First-principles data

[r2SCAN+U] monoclinic Mn₂HF₃ (#9): largest atom-resolved magnetic moment = 4.05 Bohr magnetons, spontaneous magnetization = 0.00 T, energy gain of the FM state over the most stable alternative spin configuration = -30 meV per magnetic atom